Computed values

HSE06@PBE gives NbLi₃S₄ [P4̄3m] (+2.25% biaxial strain in the (001) plane) a calculated band gap Eg of 4.06 eV.
PBE gives WTa [Cmmm] (+1% uniaxial strain along [010]) a maximum distance from W to its first-shell neighbors of 2.839 Å and an avg. transverse strain εT of -0.324 %.
GFN1-xTB (tight binding) predicts that Ti5C2N3 [R-3m] (-2% biaxial strain in the (0001) plane) has a strain energy per atom of 10.08 meV atom⁻¹ and an average in-plane stress (tensile positive) of -9.454 GPa.
PBEsol gives BaSrTi2O6 [Pmm2] (+0.75% uniaxial strain along [100]) a maximum distance from Ba to its first-shell neighbors of 2.872 Å and an avg. transverse strain εT of -0.241 %.
r2SCAN predicts that Al₈Cu₃Ir [C222] (-3% biaxial strain in the (010) plane) has a maximum distance from Ir to its first-shell neighbors of 2.580 Å and a (010) out-of-plane strain of 2.365 %.
PET-OMAD-S (machine-learned potential) predicts that Sn₄S₅Se₃ [Cm] has a bulk modulus K of 38 GPa.
MACE-MPA-0 (machine-learned potential) predicts that SnZnO₃ [Cm] (remark: without LO-TO splitting) has a highest phonon wavenumber at q = 0 (without LO–TO splitting) of 649 cm-1.
PBE+D3(BJ) gives SnGeSe₄ [P2/m] (-1% uniaxial strain along [001]) a maximum distance from Ge to its first-shell neighbors of 2.603 Å and an avg. transverse strain εT of 0.353 %.